formula & symmetry & case & theory & remark & result \\
\hline
Li–Nb pair (neutral atoms, isolated) & - & lowest electronic state found, spin-unrestricted & scalar-relativistic CCSD(T) & unlike r2SCAN's & number of spin-up minus spin-down electrons with the atoms 0.45 Å apart 0.00; number of spin-up minus spin-down electrons with the atoms 0.5 Å apart 0.00; number of spin-up minus spin-down electrons with the atoms 1.3 Å apart 0.00; number of spin-up minus spin-down electrons with the atoms 1.4 Å apart 0.00; number of spin-up minus spin-down electrons with the atoms 1.5 Å apart 0.00; number of spin-up minus spin-down electrons with the atoms 1.6 Å apart 0.00 \\
interstitial O in amorphous InGaZnO4 (cooled at 3 K/ps) & - & at a site where it rests at charge 0 as a peroxide ion, with O bonded to Ga at 1.98 Å, In at 2.39 Å, In at 2.48 Å, and O bonded to Zn at 2.09 Å, Zn at 2.12 Å, Ga at 2.13 Å & HSE & a learned potential made the glass; not checked against measurements, and a related check on crystals missed; a single hole may be bound too weakly; one site in one model; includes a lasting rearrangement of the glass & defect correlation energy U_eff -0.94 eV \\
clean W(110) & - & reaction PC4H11O3* → PC4H10O2* + HO* at a full inhibitor layer of butylphosphonic acid (bound by BuPO3H2 → PC4H10O3* + ½ H2; 5.4 per nm²), 1.48 nm² cell & transition-state theory on rev-vdW-DF2//r²SCAN+rVV10 & r2SCAN+rVV10 missed its lab check on layers' densities and losses; an unconfirmed saddle; other bonds change too; the products may lie far above their lowest places; with estimated vibrations & log10 kr (reverse reaction, kr in s⁻¹) at 250 °C 7.0 \\
low quartz (SiO2) & - & Sn_Si–C_O complex, charge +1, spin 1/2, about C1 symmetry, nucleus: Sn with 2 O at 1.97 to 2.30 Å, part of the defect, 3.03 Å from the atom with the most spin & DD-PBE0 on HSE06 geometries & this charge is never the stable one; the isotropic part lacks core polarization & a_iso(¹¹⁹Sn) -64.2 MHz; ¹¹⁹Sn dipolar hyperfine coupling T (A∥ = a_iso + 2T) -32.3 MHz \\
a shorted capacitor of polar (Pca21) HfO2 (001) between Ta-ended TaC(111) electrodes & - & 8 cation planes thick, rock-salt TaC strained to fit the film, abrupt single-domain model, polarization counted from cubic fluorite, planes counted from the interface that the polarization points away from & r²SCAN+rVV10 & not checked against measurements & mean net Bader charge on the cations of cation layer 1 2.32 e; mean net Bader charge on the cations of cation layer 2 2.65 e; mean net Bader charge on the cations of cation layer 3 2.65 e; mean net Bader charge on the cations of cation layer 4 2.65 e; mean net Bader charge on the cations of cation layer 5 2.66 e; mean net Bader charge on the cations of cation layer 6 2.66 e \\
TaC & Fm-3m & randomly placed Ru atoms on Ta sites, 2.9 per 100 lattice sites, or 6% of the Ta sites, atoms at rest, averaged over directions & PBEsol + Kubo-Greenwood & not checked against measurements & residual (zero-temperature) resistivity 48.7 μΩ-cm; residual resistivity per unit defect concentration 17 μΩ cm per % of sites \\
amorphous Si3N4 with 4.3 NH2 and 4.3 NH per nm² & - & reaction GeH4 → GeH3* + H* (with the H going to the surface's N, opening one of the surface's Si-N bonds), 1.16 nm² cell, gas at 10 Pa & transition-state theory on r²SCAN+rVV10 & this method missed its lab check on sticking probabilities; its edge-sharing tetrahedra may be unusually reactive; one patch of a glass that a learned potential made; the product can fall back, so it assumes a further step that takes 1 s; the slab has a lower form & log10(r_net / s⁻¹) per site at 150 °C, competing reactions neglected -12.7; log10(r_net / s⁻¹) per site at 250 °C, competing reactions neglected -12.3; log10(r_net / s⁻¹) per site at 350 °C, competing reactions neglected -12.1; log10(r_net / s⁻¹) per site at 450 °C, competing reactions neglected -11.9 \\
CHCHCHCHCH on Co(0001) & - & - & optB88-vdW//rev-vdW-DF2 & the same calculation in rev-vdW-DF2 missed its lab check & E_f (vs. CH4(g), H2(g)) 4.73 eV \\
gaseous RhOI & - & name: iodooxorhodium & binary-encounter-Bethe (BEB) theory on Hartree-Fock orbitals with an ωB97M-V threshold & not checked against measurements; its ionization threshold is unsure; Hartree-Fock's electronic state may differ from DFT's & total electron ionization (EI) cross-section maximum 11.1 Å²; electron energy at the ionization cross section maximum 68 eV \\
gas-phase dissociation C3F8⁻ (much stretched) → i-C3F7⁻ + F & - & parent molecule: octafluoropropane & ωB97M-V//ωB97X-D3(BJ) & not checked against measurements; the ion is at best metastable & 0 K dissociation energy 2.29 eV \\
3C-SiC & F-43m & vacancy of C next to a vacancy of Si, 3C polytype, charge 0, spin 1, about C3v symmetry, nucleus: C with 4 Si at 1.88 to 1.91 Å, 2.98 Å from the atom with the most spin, mean of 3 alike & DD-PBE0 on HSE06 geometries & - & isotropic ¹³C hyperfine coupling constant 5.24 MHz; dipolar ¹³C hyperfine coupling constant T (A∥ = a_iso + 2T) 1.43 MHz; N↑ − N↓ in the atom's Voronoi cell 0.025 electrons \\
c-In2O3 & - & V_In–F_O complex, in its lowest form at each charge & r²SCAN & not checked against measurements & relaxation volume of the defect with charge -2, electron chemical potential at the VBM 5.8 Å^3; relaxation volume of the defect with charge -2, electron chemical potential at the CBM -5.0 Å^3; biaxial strain coefficient of the defect formation energy ((001) plane, tensile positive), lowest value over all orientations, charge state -2, Fermi energy at the valence-band edge -74 meV/%; largest (most positive) strain derivative of the formation energy among defect orientations, (001) biaxial tension, charge state -2, Fermi level at the valence band maximum -44 meV/%; minimum ∂E_form/∂ε over orientations, uniaxial tension along [110] with lateral relaxation, charge state -2, Fermi level at Ev -53 meV/%; formation energy change per unit tensile strain under [110] uniaxial stress, highest value over orientations, q = -2, EF at the valence band maximum 17 meV/% \\